Calculated properties

Sr<sub>21</sub>La<sub>6</sub>O<sub>26</sub> [R3m, No. 160] was studied in DFT-r2SCAN, where its shear modulus μ equals 56 GPa and its Young modulus equals 139 GPa.